Computed values

According to PBEsol, F4OPu4S3 (I-42m) (remark: doubtful: the cell and its end members may not have kept one structure) has an energy relative to the composition-weighted average of PuOF and PuSF in their P4/nmm forms of 70.58 meV/atom.

According to BEEF-vdW, F2OPu2S (P-4m2) (remark: doubtful: it includes the strain energy of another functional's geometry) has an energy relative to the composition-weighted average of PuOF and PuSF in their P4/nmm forms of 196.7 meV/atom.